Relaxed structures from a DFT study of C on Al's site next to Y on Al's site in Al2O3 (R-3c)

They can include metastable forms and reference structures, such as a clean host or a free molecule. Learned potentials proposed many of the starting structures, and made any amorphous part.

A periodic cell (Al74CO114Y, charge +1), relaxed in HSE06:
190
Lattice="4.7529 10.9763 -4.3267 7.1293 -9.6043 -4.3267 -11.8822 -1.372 -4.3267" pbc="T T T"
O -0.72 -1.47 -11.922
O 1.651 0.115 -11.888
O -0.93 1.368 -11.89
Al -0.007 -0.001 -11.047
Al -0.006 -2.738 -10.576
Al -2.385 1.369 -10.565
Al 2.376 1.37 -10.536
O 5.498 -1.256 -9.753
O 3.303 -0.015 -9.761
O 5.499 1.254 -9.772
O -1.656 2.856 -9.757
O -1.625 -5.328 -9.69
O -3.826 -4.118 -9.723
O 0.917 -4.109 -9.733
O 3.078 -2.854 -9.749
O -1.653 -2.841 -9.735
O -4.024 -1.282 -9.736
O 0.717 -1.258 -9.745
O -1.462 -0.002 -9.742
O -4.039 1.251 -9.734
O 0.723 1.268 -9.732
O 3.1 2.866 -9.741
O -3.831 4.106 -9.74
O 0.923 4.126 -9.737
O -1.651 5.375 -9.748
Al -4.745 -5.499 -8.899
Al 0.02 -5.459 -8.856
Al -2.38 -1.363 -8.901
Al 2.37 -1.364 -8.903
Al 7.135 -1.381 -8.903
Al -4.771 2.738 -8.901
Al 4.746 2.713 -8.918
Al -0.004 2.758 -8.906
Al -2.362 6.835 -8.871
Al -4.756 -8.245 -8.368
Al -2.377 -4.099 -8.4
Al 2.38 -4.111 -8.414
Al -4.788 -0.01 -8.423
Al 0.003 0.007 -8.411
Al 4.758 -0.027 -8.428
Al 9.504 -0.003 -8.418
Al -2.401 4.106 -8.431
Al 2.381 4.108 -8.406
Al -4.737 8.24 -8.378
O 4.061 1.455 -7.666
O -0.92 -9.595 -7.56
O -3.108 -8.344 -7.554
O -5.473 -6.749 -7.579
O -0.727 -6.732 -7.552
O -3.297 -5.493 -7.581
O 1.456 -5.479 -7.558
O 4.027 -4.25 -7.568
O -5.478 -4.226 -7.572
O -0.732 -4.213 -7.552
O -3.12 -2.626 -7.571
O 1.636 -2.645 -7.569
O 6.406 -2.639 -7.569
O -0.933 -1.36 -7.57
O 3.847 -1.435 -7.639
O 8.594 -1.383 -7.583
O -5.77 -1.337 -7.566
O -3.139 -0.121 -7.582
O 1.647 -0.135 -7.601
O 6.414 -0.133 -7.58
O -5.531 1.474 -7.573
O -0.783 1.486 -7.619
O 8.78 1.475 -7.57
O -3.332 2.735 -7.584
O 6.24 2.729 -7.581
O -5.477 4.011 -7.562
O -0.768 4.005 -7.617
O 4.037 4.029 -7.571
O 8.77 4.002 -7.574
O -7.857 5.621 -7.566
O -3.112 5.599 -7.581
O -5.674 6.876 -7.578
O -0.918 6.862 -7.573
O -3.092 8.121 -7.569
O 1.46 2.769 -7.54
O 1.66 5.591 -7.526
Al -2.422 1.361 -6.754
Al -7.122 -6.868 -6.735
Al -2.377 -6.851 -6.715
Al 2.372 -6.864 -6.729
Al 4.756 -2.761 -6.747
Al -4.759 -2.744 -6.741
Al -0.012 -2.73 -6.73
Al 9.5 -2.734 -6.726
Al 7.151 1.336 -6.734
Al -4.755 5.499 -6.727
Al -0.051 5.481 -6.736
Al 4.775 5.536 -6.749
Al -2.364 9.609 -6.729
Al 2.412 1.276 -6.611
Al -7.108 1.463 -6.638
Al 2.385 -9.609 -6.258
Al 4.734 -5.491 -6.251
Al -2.394 -1.371 -6.263
Al 2.381 -1.431 -6.285
Al 7.137 -1.39 -6.258
Al -0.083 2.704 -6.319
Al 4.845 2.699 -6.331
Al 2.382 6.922 -6.275
Al -4.75 -5.482 -6.247
Al 0.003 -5.475 -6.226
Al -7.093 -1.441 -6.194
Al -9.454 2.842 -6.16
Al -4.749 2.761 -6.246
Al -2.401 6.879 -6.237
Al 7.161 6.856 -6.25
O 3.158 -0.058 -5.53
O 0.848 1.398 -5.511
O 3.348 2.371 -5.535
O 3.101 -8.124 -5.414
O 0.919 -6.864 -5.405
O 5.66 -6.868 -5.391
O -1.649 -5.591 -5.402
O 3.1 -5.609 -5.405
O 7.878 -5.65 -5.428
O -8.753 -4 -5.4
O -4.01 -4.005 -5.403
O 0.735 -3.981 -5.404
O 5.496 -4.031 -5.411
O -6.192 -2.777 -5.399
O 3.317 -2.786 -5.42
O -1.454 -2.712 -5.409
O -8.745 -1.48 -5.374
O -4.049 -1.482 -5.429
O 5.501 -1.53 -5.417
O 0.739 -1.446 -5.388
O -6.447 0.113 -5.441
O -1.686 0.117 -5.423
O 5.7 1.322 -5.408
O -8.599 1.407 -5.361
O -3.869 1.362 -5.421
O -6.384 2.643 -5.361
O -1.714 2.614 -5.428
O -4.036 4.232 -5.406
O 0.433 4.222 -5.439
O 5.469 4.237 -5.409
O -1.527 5.536 -5.387
O 3.429 5.697 -5.446
O 0.746 6.729 -5.394
O 5.554 6.796 -5.401
O 3.129 8.397 -5.436
O 0.926 9.597 -5.421
Y 2.403 3.971 -4.844
Al 4.699 -0.067 -4.696
Al -0.017 0.09 -4.684
Al -2.351 -4.105 -4.574
Al 2.383 -4.118 -4.572
Al -4.772 -0.002 -4.579
Al -2.388 4.115 -4.581
Al 4.772 8.251 -4.578
Al 4.724 -8.226 -4.542
Al -9.503 0.005 -4.495
Al 2.371 -6.858 -4.093
Al -4.742 -2.751 -4.09
Al 4.763 -2.763 -4.099
Al 0.027 -2.698 -4.098
Al -2.398 1.377 -4.106
Al -0.039 5.487 -4.068
Al 4.786 5.535 -4.076
Al -7.136 1.391 -4.035
O 1.661 -5.358 -3.252
O -0.901 -4.065 -3.282
O -3.09 -2.834 -3.255
O 1.678 -2.812 -3.252
O -5.48 -1.26 -3.275
O -3.293 0 -3.258
O -5.48 1.255 -3.252
O 3.841 -4.116 -3.241
O -0.639 -1.182 -3.243
O 4.037 -1.244 -3.239
O 1.733 0.228 -3.188
O -0.702 1.254 -3.247
C 2.391 1.333 -3.181
O 3.679 1.335 -3.154
O -3.11 2.845 -3.243
O -0.915 4.077 -3.23
O 1.753 2.448 -3.137
O 3.872 4.164 -3.132
O 1.591 5.333 -3.145
Al -2.367 -1.348 -2.417
Al 2.451 -1.424 -2.347
Al -0.083 2.709 -2.325
Al -0.074 0.003 -1.86
O 0.953 -1.331 -1.12
O -1.683 -0.091 -1.077
O 0.711 1.451 -1.045

A periodic cell (Al74CO114Y, net moment 1 μB), relaxed in HSE06:
190
Lattice="4.7529 10.9763 -4.3267 7.1293 -9.6043 -4.3267 -11.8822 -1.372 -4.3267" pbc="T T T"
O -0.724 -1.479 -11.912
O 1.648 0.11 -11.887
O -0.935 1.37 -11.881
Al -0.006 -0.004 -11.049
Al -0.01 -2.745 -10.575
Al -2.381 1.37 -10.567
Al 2.377 1.368 -10.559
O 5.498 -1.257 -9.751
O 3.302 -0.017 -9.766
O 5.503 1.253 -9.777
O -1.655 2.859 -9.756
O -1.64 -5.345 -9.693
O -3.834 -4.112 -9.716
O 0.912 -4.118 -9.733
O 3.074 -2.859 -9.749
O -1.654 -2.849 -9.73
O -4.019 -1.282 -9.732
O 0.716 -1.263 -9.745
O -1.462 -0.005 -9.739
O -4.031 1.251 -9.733
O 0.723 1.266 -9.736
O 3.1 2.864 -9.749
O -3.832 4.107 -9.741
O 0.922 4.128 -9.74
O -1.654 5.38 -9.747
Al -4.752 -5.494 -8.892
Al 0.011 -5.473 -8.865
Al -2.379 -1.368 -8.893
Al 2.369 -1.364 -8.906
Al 7.137 -1.378 -8.896
Al -4.768 2.736 -8.898
Al 4.746 2.71 -8.926
Al 0 2.758 -8.911
Al -2.368 6.845 -8.879
Al -4.757 -8.242 -8.367
Al -2.38 -4.103 -8.399
Al 2.377 -4.115 -8.415
Al -4.786 -0.014 -8.422
Al 0.002 0.008 -8.413
Al 4.758 -0.03 -8.432
Al 9.507 -0.008 -8.416
Al -2.402 4.109 -8.433
Al 2.386 4.108 -8.409
Al -4.743 8.232 -8.379
O 4.066 1.452 -7.681
O -0.919 -9.601 -7.563
O -3.106 -8.345 -7.555
O -5.479 -6.746 -7.571
O -3.299 -5.488 -7.572
O 1.458 -5.481 -7.56
O -5.481 -4.221 -7.569
O -0.732 -4.216 -7.554
O 4.025 -4.249 -7.567
O -3.117 -2.625 -7.566
O 1.632 -2.649 -7.571
O 6.401 -2.636 -7.564
O -0.93 -1.363 -7.57
O 3.843 -1.437 -7.645
O 8.591 -1.384 -7.577
O -5.76 -1.335 -7.559
O -3.131 -0.12 -7.576
O 1.643 -0.134 -7.607
O 6.414 -0.132 -7.58
O -5.522 1.469 -7.57
O -0.779 1.489 -7.622
O 8.783 1.472 -7.571
O -3.327 2.735 -7.583
O 6.251 2.725 -7.588
O 1.461 2.772 -7.554
O -5.48 4.005 -7.566
O -0.767 4.009 -7.623
O 4.05 4.025 -7.59
O 8.772 4.002 -7.574
O -7.864 5.61 -7.565
O -3.114 5.597 -7.581
O -5.677 6.864 -7.571
O -0.921 6.863 -7.576
O -3.094 8.113 -7.562
O -0.722 -6.732 -7.547
O -8.001 2.782 -7.455
O 1.656 5.594 -7.539
Al -7.126 -6.864 -6.736
Al -2.378 -6.854 -6.719
Al 2.379 -6.864 -6.732
Al 4.751 -2.754 -6.74
Al -4.764 -2.732 -6.737
Al -0.013 -2.733 -6.727
Al 9.491 -2.747 -6.722
Al 7.155 1.334 -6.731
Al -7.12 1.421 -6.652
Al -2.412 1.362 -6.746
Al -4.757 5.489 -6.728
Al -0.05 5.487 -6.74
Al 4.769 5.524 -6.744
Al -2.364 9.608 -6.733
Al 2.416 1.276 -6.615
Al 2.392 -9.611 -6.258
Al 4.743 -5.49 -6.251
Al 2.374 -1.433 -6.287
Al -0.081 2.715 -6.326
Al 4.862 2.702 -6.342
Al 2.382 6.901 -6.264
Al -4.753 -5.477 -6.246
Al 0.004 -5.479 -6.231
Al -7.114 -1.413 -6.211
Al -2.379 -1.361 -6.25
Al 7.121 -1.385 -6.245
Al -4.754 2.75 -6.247
Al -9.473 2.803 -6.173
Al -2.404 6.877 -6.239
Al 7.152 6.859 -6.25
O 3.372 2.367 -5.565
O 3.139 -0.057 -5.544
O 0.866 1.433 -5.514
O 0.439 4.239 -5.454
O 3.109 -8.126 -5.415
O 0.925 -6.867 -5.409
O 5.659 -6.862 -5.391
O -1.649 -5.591 -5.403
O 3.103 -5.609 -5.407
O 7.865 -5.633 -5.399
O -8.762 -4.009 -5.401
O -4.013 -4.001 -5.401
O 0.733 -3.986 -5.405
O 5.491 -4.02 -5.409
O -6.197 -2.762 -5.402
O 3.308 -2.786 -5.423
O -1.453 -2.718 -5.406
O -4.037 -1.48 -5.422
O 0.737 -1.451 -5.391
O 5.48 -1.504 -5.407
O -6.428 0.111 -5.417
O -1.65 0.123 -5.413
O 5.709 1.326 -5.412
O -3.856 1.359 -5.419
O -6.379 2.636 -5.363
O -1.708 2.622 -5.431
O -4.037 4.227 -5.407
O 5.481 4.23 -5.415
O -1.531 5.538 -5.387
O 3.407 5.646 -5.444
O 0.739 6.735 -5.395
O 5.54 6.782 -5.401
O 3.124 8.38 -5.427
O 0.93 9.597 -5.416
O -8.739 -1.516 -5.345
O -8.578 1.418 -5.333
Y 2.378 3.887 -4.792
Al 4.645 -0.011 -4.657
Al -2.355 -4.108 -4.568
Al 2.382 -4.119 -4.569
Al -4.763 -0.001 -4.574
Al 0.059 0.115 -4.64
Al -2.387 4.115 -4.578
Al 4.767 8.238 -4.572
Al 4.737 -8.231 -4.549
Al -9.504 -0.002 -4.541
Al 2.376 -6.859 -4.097
Al -4.742 -2.749 -4.091
Al 0.022 -2.698 -4.096
Al 4.757 -2.741 -4.097
Al -2.375 1.37 -4.103
Al -0.036 5.492 -4.071
Al 4.768 5.513 -4.077
Al -7.131 1.385 -4.041
O 1.66 -5.363 -3.253
O -0.903 -4.074 -3.275
O -5.474 -1.263 -3.268
O -3.285 -0.003 -3.255
O 3.838 -4.113 -3.245
O -3.089 -2.838 -3.25
O 1.669 -2.82 -3.249
O -0.644 -1.195 -3.234
O 4.023 -1.248 -3.235
O 1.65 0.188 -3.163
O -5.473 1.255 -3.248
O -0.703 1.263 -3.241
O -3.105 2.844 -3.247
O -0.913 4.084 -3.23
O 3.742 1.303 -3.145
O 1.731 2.521 -3.076
O 1.582 5.338 -3.143
C 2.381 1.327 -2.893
Al -2.354 -1.353 -2.413
Al 2.422 -1.404 -2.354
Al -0.051 2.715 -2.326
Al -0.037 0 -1.875
O 0.943 -1.353 -1.092
O -1.666 -0.099 -1.077
O 0.679 1.454 -1.007

A periodic cell (Al74CO114Y, charge -1), relaxed in HSE06:
190
Lattice="4.7529 10.9763 -4.3267 7.1293 -9.6043 -4.3267 -11.8822 -1.372 -4.3267" pbc="T T T"
O -0.73 -1.483 -11.908
O 1.636 0.103 -11.915
O -0.956 1.375 -11.865
Al 0.001 -0.001 -11.063
Al 2.377 1.369 -10.667
Al -0.011 -2.747 -10.574
Al -2.382 1.368 -10.565
O 3.299 -0.013 -9.788
O 0.727 1.263 -9.757
O 5.506 1.252 -9.781
O -1.655 2.858 -9.752
O 3.098 2.861 -9.771
O -1.643 -5.334 -9.692
O -3.84 -4.104 -9.71
O 0.912 -4.118 -9.731
O 3.073 -2.86 -9.745
O -1.655 -2.844 -9.729
O -4.019 -1.281 -9.729
O 0.715 -1.266 -9.746
O 5.5 -1.258 -9.749
O -1.463 -0.007 -9.735
O -4.029 1.248 -9.729
O -3.833 4.098 -9.742
O 0.921 4.132 -9.74
O -1.654 5.379 -9.745
Al -4.757 -5.489 -8.886
Al 0.013 -5.479 -8.867
Al -2.378 -1.367 -8.888
Al 2.371 -1.352 -8.917
Al 7.135 -1.377 -8.892
Al -4.768 2.733 -8.894
Al 0.011 2.75 -8.923
Al 4.734 2.707 -8.942
Al -2.374 6.844 -8.882
Al -2.378 -4.101 -8.398
Al 2.376 -4.109 -8.415
Al -4.787 -0.016 -8.418
Al 0.005 0.009 -8.426
Al 4.756 -0.028 -8.447
Al 9.505 -0.007 -8.416
Al -2.397 4.106 -8.433
Al 2.388 4.105 -8.42
Al -4.741 8.225 -8.361
Al -4.753 -8.243 -8.347
O 3.84 -1.43 -7.65
O 4.067 1.449 -7.695
O -0.909 -9.613 -7.589
O -3.107 -8.328 -7.57
O -5.485 -6.741 -7.562
O -3.299 -5.48 -7.567
O 1.463 -5.473 -7.555
O -5.482 -4.219 -7.568
O -0.731 -4.209 -7.552
O 4.023 -4.241 -7.566
O -3.111 -2.623 -7.562
O 1.63 -2.643 -7.57
O 6.398 -2.632 -7.562
O -0.926 -1.36 -7.567
O 8.587 -1.381 -7.574
O -5.745 -1.34 -7.554
O -3.126 -0.118 -7.572
O 1.641 -0.13 -7.612
O 6.411 -0.129 -7.58
O -5.514 1.469 -7.566
O -0.771 1.489 -7.624
O 8.779 1.47 -7.569
O -3.321 2.732 -7.581
O 6.255 2.72 -7.591
O 1.462 2.768 -7.568
O -5.479 4.003 -7.572
O -0.762 4.008 -7.624
O 4.055 4.019 -7.608
O 8.762 4.003 -7.57
O -7.868 5.607 -7.565
O -3.11 5.586 -7.575
O -5.68 6.854 -7.564
O -0.916 6.858 -7.577
O -0.708 -6.716 -7.533
O -7.992 2.786 -7.453
O 1.655 5.595 -7.547
O -3.089 8.087 -7.544
Al -7.131 -6.863 -6.735
Al -2.378 -6.86 -6.73
Al 2.379 -6.861 -6.733
Al -4.758 -2.733 -6.734
Al -0.012 -2.73 -6.723
Al 4.747 -2.743 -6.737
Al 9.488 -2.744 -6.718
Al 7.154 1.333 -6.728
Al -2.401 1.362 -6.742
Al -4.756 5.482 -6.728
Al -0.044 5.488 -6.743
Al 4.758 5.511 -6.74
Al -2.371 9.61 -6.748
Al 2.421 1.281 -6.63
Al -7.119 1.418 -6.642
Al 4.872 2.705 -6.353
Al 2.392 -9.611 -6.258
Al 2.369 -1.428 -6.29
Al -0.076 2.725 -6.334
Al 2.382 6.88 -6.254
Al -4.753 -5.478 -6.244
Al 0.003 -5.476 -6.23
Al 4.735 -5.478 -6.25
Al -7.105 -1.408 -6.219
Al -2.369 -1.353 -6.241
Al 7.111 -1.38 -6.238
Al -4.747 2.748 -6.245
Al -9.488 2.805 -6.167
Al 7.142 6.846 -6.248
Al -2.402 6.874 -6.237
O 3.385 2.37 -5.59
O 3.128 -0.05 -5.55
O 0.883 1.463 -5.507
O 0.453 4.25 -5.462
O 3.109 -8.125 -5.415
O 0.927 -6.867 -5.41
O 5.625 -6.838 -5.388
O -1.648 -5.588 -5.401
O 3.094 -5.603 -5.408
O 7.849 -5.617 -5.38
O -8.768 -4.055 -5.396
O -4.008 -4.002 -5.401
O 0.731 -3.982 -5.402
O 5.487 -4.008 -5.408
O -6.184 -2.768 -5.404
O 3.302 -2.782 -5.426
O -1.451 -2.717 -5.4
O -4.027 -1.478 -5.417
O 5.468 -1.489 -5.405
O 0.74 -1.442 -5.382
O -6.414 0.113 -5.405
O -1.63 0.129 -5.41
O 5.708 1.329 -5.407
O -3.844 1.357 -5.417
O -6.349 2.648 -5.359
O -1.701 2.629 -5.435
O -4.032 4.23 -5.408
O 5.488 4.224 -5.422
O -1.527 5.538 -5.385
O 3.385 5.6 -5.442
O 0.735 6.74 -5.394
O 5.522 6.768 -5.401
O 3.118 8.366 -5.42
O 0.926 9.595 -5.414
O -8.667 -1.639 -5.297
O -8.524 1.515 -5.29
Al -9.5 -0.022 -4.836
Y 2.355 3.808 -4.729
Al 4.74 -8.227 -4.55
Al -2.355 -4.109 -4.562
Al 2.379 -4.114 -4.565
Al -4.761 0 -4.57
Al 4.61 0.018 -4.629
Al 0.103 0.141 -4.607
Al -2.384 4.116 -4.575
Al 4.764 8.232 -4.567
Al 2.373 -6.861 -4.098
Al -4.741 -2.752 -4.091
Al 0.019 -2.693 -4.089
Al 4.754 -2.732 -4.099
Al -2.368 1.368 -4.104
Al -0.032 5.495 -4.072
Al 4.754 5.501 -4.081
Al -7.136 1.385 -4.027
O 1.654 -5.366 -3.252
O -0.905 -4.079 -3.268
O 3.836 -4.116 -3.251
O -5.469 -1.267 -3.266
O -3.285 -0.004 -3.253
O -3.107 2.848 -3.253
O -3.09 -2.844 -3.246
O 1.665 -2.827 -3.244
O 4.02 -1.254 -3.242
O -0.656 -1.205 -3.225
O -5.468 1.257 -3.242
O -0.714 1.271 -3.243
O -0.916 4.091 -3.23
O 1.614 0.181 -3.092
O 3.768 1.294 -3.087
O 1.579 5.351 -3.138
O 1.717 2.554 -2.994
C 2.372 1.33 -2.576
Al -2.357 -1.36 -2.409
Al 2.423 -1.409 -2.341
Al -0.064 2.718 -2.306
Al -0.034 -0.01 -1.879
O 0.939 -1.369 -1.076
O -1.675 -0.109 -1.076
O 0.556 1.458 -0.962

A periodic cell (Al74CO114Y, charge +1), relaxed in DD-r2SCAN (32.2% exact exchange):
190
Lattice="4.7188 10.8976 -4.2966 7.0782 -9.5354 -4.2966 -11.797 -1.3622 -4.2966" pbc="T T T"
O -0.713 -1.458 -11.836
O 1.64 0.113 -11.802
O -0.92 1.358 -11.806
Al -0.005 -0.001 -10.966
Al -0.005 -2.718 -10.5
Al -2.366 1.359 -10.49
Al 2.361 1.36 -10.46
O -3.797 -4.09 -9.654
O 0.91 -4.081 -9.663
O -1.639 -2.821 -9.665
O 3.056 -2.833 -9.679
O -3.991 -1.275 -9.666
O 0.714 -1.249 -9.674
O 5.46 -1.247 -9.682
O -1.45 -0.002 -9.671
O 3.28 -0.015 -9.69
O -4.007 1.243 -9.664
O 5.461 1.246 -9.701
O 0.72 1.26 -9.66
O -1.641 2.835 -9.686
O 3.08 2.845 -9.669
O -3.803 4.076 -9.67
O 0.917 4.096 -9.665
O -1.637 5.337 -9.677
O -1.613 -5.293 -9.623
Al 4.714 2.693 -8.851
Al -4.709 -5.46 -8.834
Al 0.02 -5.422 -8.792
Al -2.361 -1.354 -8.836
Al 2.354 -1.355 -8.838
Al 7.085 -1.371 -8.837
Al -4.735 2.718 -8.835
Al -0.004 2.738 -8.84
Al -2.343 6.786 -8.807
Al 2.363 -4.083 -8.354
Al -4.75 -0.011 -8.363
Al 0.005 0.007 -8.35
Al 4.725 -0.028 -8.368
Al 9.438 -0.003 -8.357
Al -2.383 4.077 -8.371
Al -4.72 -8.185 -8.31
Al -2.359 -4.071 -8.341
Al 2.366 4.078 -8.347
Al -4.702 8.181 -8.319
O 3.821 -1.425 -7.582
O 4.033 1.443 -7.608
O -0.774 1.475 -7.562
O -0.761 3.976 -7.563
O -0.911 -9.526 -7.505
O -3.085 -8.284 -7.499
O -5.432 -6.702 -7.524
O -0.722 -6.685 -7.497
O -3.271 -5.454 -7.525
O 1.448 -5.441 -7.503
O -5.437 -4.195 -7.517
O -0.726 -4.184 -7.497
O 3.998 -4.219 -7.512
O -3.095 -2.609 -7.515
O 1.624 -2.628 -7.514
O 6.361 -2.621 -7.514
O -0.924 -1.351 -7.515
O 8.535 -1.374 -7.528
O -5.725 -1.328 -7.51
O -3.114 -0.12 -7.526
O 1.636 -0.133 -7.544
O 6.369 -0.131 -7.525
O -5.489 1.462 -7.519
O 8.719 1.463 -7.515
O -3.305 2.715 -7.529
O 6.197 2.709 -7.526
O 1.455 2.752 -7.477
O -5.436 3.982 -7.507
O 4.006 3.999 -7.508
O 8.709 3.973 -7.519
O 1.649 5.548 -7.467
O -7.799 5.581 -7.51
O -3.089 5.559 -7.526
O -5.631 6.827 -7.522
O -0.91 6.813 -7.518
O -3.07 8.064 -7.515
Al -7.069 -6.819 -6.685
Al -2.358 -6.802 -6.665
Al 2.356 -6.815 -6.679
Al -4.724 -2.724 -6.69
Al -0.011 -2.712 -6.681
Al 4.723 -2.741 -6.696
Al 9.434 -2.716 -6.677
Al 7.102 1.326 -6.684
Al -2.403 1.351 -6.703
Al -0.052 5.443 -6.685
Al -4.72 5.459 -6.677
Al 4.744 5.498 -6.697
Al -2.346 9.54 -6.679
Al 2.398 1.264 -6.56
Al -7.056 1.449 -6.593
Al -0.083 2.685 -6.271
Al 4.815 2.677 -6.283
Al 2.369 -9.541 -6.212
Al 4.701 -5.452 -6.205
Al -4.714 -5.443 -6.202
Al 0.005 -5.437 -6.182
Al -2.374 -1.361 -6.217
Al 2.364 -1.423 -6.24
Al 7.087 -1.381 -6.212
Al -4.714 2.74 -6.201
Al -2.384 6.83 -6.193
Al 7.113 6.807 -6.205
Al 2.366 6.874 -6.228
Al -7.042 -1.431 -6.15
Al -9.384 2.819 -6.122
O 3.136 -0.062 -5.486
O 0.845 1.391 -5.466
O 3.335 2.342 -5.485
O 3.08 -8.067 -5.374
O 0.912 -6.815 -5.363
O 5.622 -6.819 -5.351
O -1.635 -5.551 -5.36
O 3.079 -5.569 -5.365
O 7.824 -5.609 -5.389
O -8.688 -3.971 -5.36
O -3.979 -3.978 -5.362
O 0.731 -3.954 -5.364
O 5.459 -4.003 -5.371
O -6.147 -2.756 -5.359
O 3.293 -2.767 -5.38
O -1.442 -2.693 -5.368
O -4.017 -1.471 -5.388
O 5.463 -1.518 -5.376
O -6.398 0.111 -5.4
O -1.669 0.115 -5.382
O 5.664 1.311 -5.37
O -3.84 1.351 -5.381
O -1.701 2.595 -5.388
O -4.006 4.2 -5.365
O 0.42 4.191 -5.397
O 5.432 4.205 -5.368
O 3.409 5.665 -5.403
O 0.742 6.681 -5.354
O 5.519 6.749 -5.36
O 3.109 8.338 -5.396
O 0.92 9.528 -5.381
O -8.683 -1.467 -5.336
O 0.735 -1.436 -5.35
O -8.537 1.394 -5.324
O -6.337 2.624 -5.323
O -1.519 5.499 -5.347
Y 2.385 3.942 -4.825
Al 4.667 -0.064 -4.657
Al -0.011 0.088 -4.644
Al 4.692 -8.168 -4.508
Al -2.332 -4.076 -4.538
Al 2.367 -4.089 -4.537
Al -9.433 0.005 -4.46
Al -4.736 -0.002 -4.543
Al -2.37 4.086 -4.545
Al 4.739 8.191 -4.543
Al 2.356 -6.809 -4.063
Al -4.707 -2.731 -4.06
Al 0.028 -2.679 -4.068
Al 4.731 -2.742 -4.068
Al -2.378 1.367 -4.075
Al -7.083 1.38 -4.008
Al -0.04 5.448 -4.038
Al 4.752 5.494 -4.045
O -0.892 -4.036 -3.257
O 1.651 -5.321 -3.227
O 3.816 -4.086 -3.217
O -3.067 -2.814 -3.229
O 1.667 -2.792 -3.228
O -5.44 -1.251 -3.249
O -0.633 -1.174 -3.217
O 4.009 -1.236 -3.213
O -3.266 0 -3.233
O 1.72 0.224 -3.168
O -5.44 1.246 -3.227
O -0.695 1.246 -3.221
C 2.376 1.323 -3.163
O -3.086 2.823 -3.218
O -0.909 4.049 -3.205
O 3.657 1.322 -3.131
O 1.744 2.432 -3.115
O 3.847 4.132 -3.112
O 1.58 5.294 -3.125
Al -2.348 -1.338 -2.397
Al 2.433 -1.414 -2.329
Al -0.079 2.692 -2.308
Al -0.071 0.004 -1.845
O 0.947 -1.322 -1.11
O -1.668 -0.089 -1.067
O 0.71 1.44 -1.037
